First-principles data

PBE+D3(BJ) run on trigonal ordered Sn0.8Ge0.2Se2 (P-3m1), [1-100] axis strained by +2.4%, remaining dimensions unchanged finished: nearest-neighbor distance averaged over all atoms = 2.703 Å, smallest first-neighbour distance of selenium = 2.630 Å, maximum first-shell Se–neighbour separation r_max = 2.747 Å
PBEsol run on TiSnS4, sheet, on the lattice of TiSnSe4 finished: nearest-neighbor distance averaged over all atoms = 2.486 Å, thickness between the outermost atoms = 2.779 Å, mean distance between the sulfur site and the 3 closest atoms = 2.525 Å
r2SCAN run on SnYSbS4, nanosheet finished: nearest-neighbor distance averaged over all atoms = 2.747 Å, thickness between the outermost atoms = 9.658 Å, a = 4.002 Å, mean distance between the yttrium site and the 6 closest atoms = 2.770 Å
PBE run on trigonal Ga3PAs2 (P3m1), [0001], [1-100] shear strain component = +2.25% finished: nearest-neighbor distance averaged over all atoms = 2.431 Å, smallest first-neighbour distance of gallium = 2.387 Å, maximum first-shell Ga–neighbour separation r_max = 2.488 Å
r²SCAN+D3(BJ) run on NbSTe (P-6m2), +3.6% shear strain between [1-100] and [0001] finished: nearest-neighbor distance averaged over all atoms = 2.636 Å, smallest first-neighbour distance of niobium = 2.498 Å, maximum first-shell Nb–neighbour separation r_max = 2.778 Å
PBEsol run on hexagonal trisodium nitride (P6/mmm), [0001], [1-100] shear strain component = +1.12% finished: nearest-neighbor distance averaged over all atoms = 2.458 Å, smallest first-neighbour distance of nitrogen = 2.359 Å, maximum first-shell N–neighbour separation r_max = 2.557 Å
PBEsol run on tetragonal Mn2AuAgAs2 (P-4m2), fixed AgCuMn2As2 cell finished: nearest-neighbor distance averaged over all atoms = 2.433 Å, mean distance between the gold site and the 12 closest atoms = 2.751 Å
PBE run on ZrN (Fm-3m), on the lattice of NbN finished: nearest-neighbor distance averaged over all atoms = 2.209 Å, mean distance between the zirconium site and the 6 closest atoms = 2.209 Å